First-principles data

## BaSi4O9 (P321, no. 150)
r2SCAN results
shear modulus μ: 74 GPa
elastic modulus (E): 186 GPa

## NbNiAs2 (Pnma, no. 62)
r2SCAN results
shear modulus μ: 84 GPa
elastic modulus (E): 215 GPa

## Sr2CuSi (P21/m, no. 11)
r2SCAN results
shear modulus μ: 19 GPa
elastic modulus (E): 48 GPa

## LaMnSi (P4/nmm, no. 129)
PBEsol results
shear modulus μ: 21 GPa
elastic modulus (E): 57 GPa

## V4Si4O13 (P-1)
r2SCAN+U+rVV10 results
shear modulus μ: 55 GPa
elastic modulus (E): 144 GPa

## FeB-type LaSi (Pnma, no. 62), no spin
r2SCAN results
shear modulus μ: 43 GPa
elastic modulus (E): 107 GPa

## pyroxene-type BiGaO3
r2SCAN+rVV10 results
shear modulus μ: 45 GPa
elastic modulus (E): 117 GPa

## Sr3Cr2O6 (I4/mmm, no. 139)
r2SCAN+U results
shear modulus μ: 70 GPa
elastic modulus (E): 177 GPa